We ran DFT (PBEsol) on an As-for-Te substitution (site 2 of 4) in Hg<sub>2</sub>ZnSTe<sub>2</sub> (#8) (8.33% As) and found that its calculated gap between filled and empty levels is 0.000 eV.
We ran DFT-LDA on a Bi-for-Te substitution (site 3 of 3) in In<sub>4</sub>Ga<sub>2</sub>Te<sub>3</sub>Se<sub>3</sub> (#156) (1 in 9) and found that its calculated gap between filled and empty levels is 0.000 eV.
When Sn substituting for P (site 5 of 6) in InGa4BP6 (P3m1) (1 in 24) is calculated with HSE06 hybrid DFT, the calculated gap between filled and empty levels is 0.000 eV.
When Mg<sub>2</sub>Pb<sub>3</sub>S<sub>5</sub> (#12) is calculated with DFT (PBEsol), the calculated gap between filled and empty levels is 0.168 eV.
When Ge<sub>3</sub>P<sub>4</sub> (#215) is calculated with DFT-LDA, the calculated gap between filled and empty levels is 0.110 eV.
When In<sub>2</sub>AlAsSb<sub>2</sub> (#156) is calculated with DFT (PBEsol), the calculated gap between filled and empty levels is 0.000 eV.
When In<sub>3</sub>Ga<sub>2</sub>AlSb<sub>6</sub> (#25) is calculated with DFT (PBEsol), the calculated gap between filled and empty levels is 0.000 eV.
When a Bi-for-Te substitution (site 4 of 6) in CdHgTe<sub>2</sub> (#156) (1 in 24) is calculated with r²SCAN0 (remark: doubtful), the calculated gap between filled and empty levels is 0.000 eV, the net spin moment of the cell is 0.001 μB and the largest spin moment on one atom is 0.001 μB.
When VIn7Se8 (P-6m2) (close pair) is calculated with HSE06+D3(BJ), the calculated gap between filled and empty levels is 0.929 eV.
We ran vdW-DF on In<sub>7</sub>GaP<sub>4</sub>As<sub>4</sub> (#160) and found that its calculated gap between filled and empty levels is 0.000 eV.
We ran optB86b-vdW on a neutral interstitial O atom in SiSn (#25) (24-atom cell) and found that its calculated gap between filled and empty levels is 0.020 eV.
When Sn<sub>2</sub>SSe<sub>2</sub>Te (#12) is calculated with BLYP, the calculated gap between filled and empty levels is 0.027 eV.
When an I-for-Se substitution (site 5 of 5) in Hg<sub>6</sub>SSe<sub>5</sub> (#1) (1 in 10) is calculated with DFT-LDA, the calculated gap between filled and empty levels is 0.000 eV.
When Mo3Te4 (R-3) is calculated with r²SCAN+rVV10 (remark: doubtful), the calculated gap between filled and empty levels is 0.076 eV.
When CdHg6Te7 (Cm) is calculated with r²SCAN-L, the calculated gap between filled and empty levels is 0.000 eV.
When a neutral Zr-on-Li antisite defect in LiZrPdIn (#216) (32-atom cell) is calculated with HSE12, the calculated gap between filled and empty levels is 0.095 eV, the net spin moment of the cell is 3 μB and the largest spin moment on one atom is 1.262 μB.
When a Br-for-Te substitution (site 2 of 4) in Cd<sub>4</sub>ZnSTe<sub>4</sub> (#8) (1 in 12) is calculated with DFT (PBEsol), the calculated gap between filled and empty levels is 0.000 eV.
When a Sn-for-Bi substitution (7-fold site) in Bi<sub>2</sub>OSF<sub>2</sub> (#26) (1 in 8) is calculated with HSE06+D3(BJ), the calculated gap between filled and empty levels is 1.341 eV, the net spin moment of the cell is 1 μB and the largest spin moment on one atom is 0.171 μB.
We ran HSE06 hybrid DFT on a neutral F vacancy (site 3 of 3) in MgCoF5 (C2/c) (28-atom cell) (remark: not the ground state) and found that its calculated gap between filled and empty levels is 0.253 eV, its net spin moment of the cell is 15 μB and its largest spin moment on one atom is 3.317 μB.
When a neutral In-on-Sb antisite defect (site 7 of 7) in InGa<sub>6</sub>Sb<sub>7</sub> (#1) (28-atom cell) is calculated with SOGGA, the calculated gap between filled and empty levels is 0.000 eV.
When a neutral Ga-on-Al antisite defect in BaGaAl (#129) (24-atom cell) is calculated with DFT (PBEsol), the calculated gap between filled and empty levels is 0.000 eV.
When a neutral missing Zn atom (site 6 of 7) in HgZn<sub>7</sub>S<sub>6</sub>Se<sub>2</sub> (#156) (48-atom cell) is calculated with HSE06 hybrid DFT, the calculated gap between filled and empty levels is 0.000 eV.
When a neutral Sr-on-Te antisite defect in SrGa<sub>2</sub>Se<sub>2</sub>Te<sub>2</sub> (#66) (28-atom cell) is calculated with HSE06 hybrid DFT, the calculated gap between filled and empty levels is 0.631 eV.
When InGa<sub>5</sub>N<sub>2</sub>As<sub>4</sub> (#6) is calculated with HSE06 hybrid DFT, the calculated gap between filled and empty levels is 0.000 eV.
When a Rh-for-Zn substitution in chalcopyrite ZnSnAs<sub>2</sub> (#122) (1 in 8) is calculated with HSE06 hybrid DFT, the calculated gap between filled and empty levels is 0.000 eV.
When Pb<sub>7</sub>S<sub>5</sub>Se<sub>2</sub> (#12) is calculated with DFT (PBEsol), the calculated gap between filled and empty levels is 0.174 eV.
We ran HSE06 hybrid DFT on a P-for-N substitution (site 2 of 2) in 413 MAX phase Ti<sub>4</sub>AlN<sub>3</sub> (16.7% P) and found that its calculated gap between filled and empty levels is 0.000 eV.
When a neutral P vacancy (site 4 of 4) in GaAl7N4P4 (Cm) (48-atom cell) is calculated with TM, the calculated gap between filled and empty levels is 0.000 eV.
When In6GaAs7 (P1) is calculated with DFT-LDA, the calculated gap between filled and empty levels is 0.000 eV.
When a Ga-for-Cd substitution (site 3 of 3) in Cd<sub>3</sub>Zn<sub>2</sub>S<sub>3</sub>Te<sub>2</sub> (#8) (1 in 9) is calculated with r2SCAN meta-GGA (remark: doubtful: the moment doesn't fit the electron count, so bands are partly filled on this k-mesh), the calculated gap between filled and empty levels is 0.000 eV.
We ran r2SCAN meta-GGA on P substituting for S (site 1 of 7) in Mg2Zn6S7Se (Pm) (1 in 14) and found that its calculated gap between filled and empty levels is 0.000 eV.
We ran HSE06 hybrid DFT on C substituting for N (site 6 of 8) in Ga7AlN8 (P3m1) (12.5% C) and found that its calculated gap between filled and empty levels is 0.000 eV.